DFT results

r2SCAN meta-GGA gives an In atom occupying a Hf lattice site neighboring a Mg atom occupying a Hf lattice site in monoclinic hafnium oxide an energy of the lowest-lying structure found with net charge -3 and pair distance 4.54 Å, referenced to the closest pair of -0.07 eV.

r2SCAN meta-GGA predicts that Li on Ga's site next to Zn on Ga's site in wurtzite GaN (P63mc) has an energy of the lowest-lying structure found with net charge -3 and pair distance 4.5 Å, referenced to the closest pair of -0.39 eV.

r2SCAN meta-GGA gives a N atom occupying an O lattice site neighboring a Ti atom occupying a Zr lattice site in monoclinic zirconia (P21/c) an energy of the lowest-lying structure found with net charge -1 and pair distance 3.88 Å, referenced to the closest pair of 0.08 eV, an energy of the lowest-lying structure found with net charge -1 and pair distance 4.05 Å, referenced to the closest pair of 0.14 eV, an energy of the lowest-lying structure found with net charge -1 and pair distance 4.27 Å, referenced to the closest pair of 0.12 eV, an energy of the lowest-lying structure found with net charge -1 and pair distance 4.4 Å, referenced to the closest pair of 0.13 eV, an energy of the lowest-lying structure found with net charge -1 and pair distance 4.47 Å, referenced to the closest pair of 0.11 eV and an energy of the lowest-lying structure found with net charge -1 and pair distance 4.52 Å, referenced to the closest pair of 0.03 eV.